Computed values

Within r2SCAN, Co3NiPt5 in C2 is found to have a cell volume per atom of 13.6 Å3/atom.
The (150) surface of ScGe2 in Cmcm was studied in r2SCAN, where its E_vac − E_F equals 4.30 eV.
Within r2SCAN, the (001) facet of Y-Pd-Tl compound YPd5Tl2 in I4/mmm is found to have a surface energy σ of 0.20 J/m^2.
Within the RPA on the rivals' mixture (on r2SCAN's orbitals), the thorium ruthenium aluminum hydride ThRuAlH2 in P63/mmc is found to have an E_RPA(compound) − E_RPA(competing phases) of 55 meV/atom.
Within r2SCAN, the aluminum carbide AlC8 in P6/mmm is found to have a cell volume per atom of 13.3 Å3/atom.
the nickel cadmium boride Ni3CdB2 in C2/m was studied in r2SCAN, where its volumetric mass density equals 8.47 g/cm3, its decomposition energy ΔE_d (compound minus competing phases) equals 51 meV/atom, its atomisation energy per atom equals 4.75 eV per atom and its N(E_F) equals 0.37 per eV per atom.
Within r2SCAN, the (010) surface of CsMo2O6 in Cmmm is found to have an E_vac − E_F of 1.01 eV.
the barium calcium bismuth oxide Ba2CaBiO6 in Fm-3m was studied in r2SCAN+rVV10, where its largest atom-resolved magnetic moment equals 0.17 μB, its magnetic polarization J equals 0.07 T, its abs(P(E_F)) equals 100 % and its energy gain of the FM state over the most stable alternative spin configuration equals 9.1 meV per magnetic atom.